An O atom (bonded to 2 Ga and 1 Zn at 1.82 to 1.99 Å) in amorphous InGaZnO4 (cooled at 3 K/ps) (defect-free, quenched sample 5) was studied in LAK on r²SCAN geometries (remark: such values missed their lab check; a learned potential made the glass), where its C_Q (e²qQ/h) of ¹⁷O equals 3.87 MHz.
Within HSE06 on r²SCAN geometries, the N monovacancy at an I₂-type intrinsic stacking fault on the (0001) plane of AlN in P6<sub>3</sub>mc, no. 186 (in the q = +1 charge state) (remark: not checked against measurements) is found to have a dopant segregation energy at the site closest to the fault plane, taken from the side of the polar fault with the lower dopant energy, negative values meaning segregation is favored of 0.193 eV and a dopant segregation energy at the most favorable site near the fault, taken from the side of the polar fault with the lower dopant energy, negative values meaning segregation is favored of 0.037 eV.